amorphous Ta2O5 film surface with an areal OH density of 4.7/nm², MoO2Cl2 adsorbed on a full inhibitor layer of acetylacetone (enol) (bound by Hacac + OH* → C5H7O2* + H2O; 3.1 per nm²), less one molecule per cell,, 1.27 nm² of surface per supercell by rev-vdW-DF2//r2SCAN+rVV10 (remark: not checked against measurements; one patch of a glass that a learned potential made; the slab has a lower form) => ΔE_ads for the molecularly adsorbed state (negative = stable) -1.33 eV